* (101̄0) Zn₂CdSe₃ surface (space group P6₃mc, hexagonal), thickness t = 7.1 Å: DFT (PBE) valence band maximum below the vacuum level 5.56 eV
* ZnPbSeTe (space group R3m, rhombohedral), neutral missing Se atom (v_Se), supercell of 28 atoms: HSE06@PBE calculated widest gap in the density of states around E_F 0.805 eV, calculated HOMO-LUMO gap 0.580 eV
* Ni2GaAl (space group Fm-3m), (110) surface, 6.1 Å film: DFT (PBEsol) DOS within ~0.2 eV of E_F 0.531 states/eV per atom
* (010) CuAuSb surface (space group Pmm2, orthorhombic), thickness t = 6.3 Å: r2SCAN+SOC DOS within ~0.2 eV of E_F 0.431 states/eV per atom
* (100) PdIrGe surface (space group P4/nmm, tetragonal), thickness t = 3.8 Å: DFT (PBEsol) γ_surf 1.67 J/m2
* ordered In₀.₅Al₀.₅P₀.₂₅As₀.₇₅ (space group Cm, monoclinic): DFT (PBEsol) length of lattice vector a 13.68 Å, unit-cell edge length b 4.111 Å, lattice parameter c 7.134 Å, mass density 4.536 g/cm^3, average nearest-neighbor distance 2.467 Å, interaxial angle β in the conventional cell 100.1 deg
* Pt₄Pd₂Ge₃ (space group Amm2, orthorhombic): DFT (PBE) heat of formation -0.44 eV per atom
* monoclinic Cr5Te8 (space group C2/m): r2SCAN meta-GGA (remark: doubtful: it includes the strain energy of another functional's geometry) heat of formation -0.42 eV per atom